{"compound": "monoclinic Tl5ScO4", "space_group": "C2/m", "method": "r2SCAN+rVV10", "formation energy [eV per atom]": -1.40}
{"compound": "tetragonal Ta2MoReSe2", "space_group": "P4mm", "method": "PBE", "formation energy [eV per atom]": -0.27}